Simulation summary

Ce2FeCo3P4 in C222 | GGA-PBEsol | E_f: -1.1 eV per atom